First-principles data

Task: estimate the DFT-r2SCAN result for LuCu₆Ta₇O₂₂ [C2, monoclinic].
Answer: volume 12.0 Å³/atom

Task: estimate the DFT-HSE06 result for Ag₂Zn₂ThSiO₄(AsO₄)₂ [C2/c, monoclinic].
Answer: calculated band gap 3.09 eV

Task: estimate the r2SCAN0 result for sodium holmium tetrafluoride [I4₁/a, tetragonal].
Answer: static dielectric constant 6.8

Task: estimate the G₀W₀@r2SCAN result for Sr₃SnSe₂S₂ [Cm, monoclinic] (start: r²SCAN, carriers: holes).
Answer: hole mass by G0W0, in the lightest direction 0.15 mₑ, hole mass by G0W0, in the heaviest direction 0.42 mₑ, assured density-of-states mass of the holes by G0W0 0.20 mₑ, complexity factor of the holes by G0W0 1.0 and assured complexity factor of the holes by G0W0 1.0

Q: What does HSE06+D3 give for iodine(I) bromide [Cmcm, orthorhombic] (nonmagnetic calculation)?
A: The calculated band gap is 2.40 eV.

Q: What does DFT-r2SCAN give for Ni₂SiO₆ [P-31m, trigonal]?
A: The formation energy is -1.36 eV/atom.

Task: estimate the DFT-r2SCAN result for Pt16Sn15S17 [R3] (temperature: 300).
Answer: lattice thermal conductivity along c at 300 K by the Boltzmann equation in r2SCAN 7.71 W/(m K)

Task: estimate the DFT-PBEsol result for Sc₃SnB(110) [Pm-3m, cubic].
Answer: surface energy 1.70 J/m2

Q: What does DFT-HSE06 give for BaCu₂SnTe₄ [Ama2, orthorhombic]?
A: The calculated least direct gap is 1.33 eV.

Task: estimate the HSE06 with independent particles, at long wavelengths result for Bi2MnFeO6 [P1] (wavelength: 193).
Answer: long-wave refractive index by independent particles on HSE06's bands 2.35 and long-wave birefringence by independent particles on HSE06's bands 0.111

Q: What does DFT-r2SCAN give for Zr2TiN [Immm]?
A: The shear modulus is 78 GPa and the Young's modulus is 199 GPa.

Q: What does Ziman's formula (on r2SCAN's electron-phonon coupling, with PBEsol's spin-orbit correction) give for K₂BaTe [I4/mmm, tetragonal] (spin-orbit: if heavy)?
A: The rise of the phonon-limited resistivity with temperature at 300 K in r2SCAN, with any correction for spin-orbit coupling is 0.338 % per K.